| Crystal | Case | Theory | Remark | Distance from the film's outermost cations to the electrode's first plane [Å] | Buckling of the electrode's first plane [Å] | Bader charge of the nearer half of the electrode [e/nm²] | Mean Bader charge of the film's outermost O [e] | Greatest height of the film's O beyond its outermost cations [Å] |
|---|---|---|---|---|---|---|---|---|
| a shorted capacitor of polar (Pca21) ZrO2 (001) between Al(111) electrodes | 8 cation planes thick, fcc Al strained to fit the film, abrupt single-domain model, polarization counted from cubic fluorite, at the interface that the polarization points away from | r2SCAN+rVV10 | not checked against measurements; the electrode is strained by up to 6.5% | 3.12 | 0.23 | 3.85 | -1.47 | 1.24 |
| a shorted capacitor of tetragonal (P4mm) PbZr0.5Ti0.5O3 (001) between SrO-ended SrRuO3(001) electrodes | 17 cation planes thick, ending in (Zr,Ti)O2, ordered alloy, cubic perovskite SrRuO3 strained to fit the film, abrupt single-domain model, at the interface that the polarization points toward | r2SCAN+rVV10 | not checked against measurements | 2.07 | 0.43 | -0.83 | -1.32 | -0.25 |
| FE KNbO3 (tetragonal, P4mm, (001) orientation) contacted on both sides by VN(001) electrodes shorted together | 17 cation planes thick, ending in NbO2, rock-salt VN strained to fit the film, abrupt single-domain model, at the interface that the polarization points away from | r2SCAN+rVV10 | not checked against measurements | 2.35 | 0.19 | 1.45 | -1.24 | 0.26 |
| tetragonal (P4mm) PbZr0.5Ti0.5O3(001) sandwiched between NiO2-terminated LaNiO3(001) electrodes under short-circuit conditions | 17 cation planes thick, ending in PbO, ordered alloy, cubic perovskite LaNiO3 strained to fit the film, abrupt single-domain model, at the interface that the polarization points toward | r2SCAN+rVV10 | not checked against measurements; the electrode is strained by up to 5.1% | 1.57 | 0.04 | -2.68 | -1.19 | -0.33 |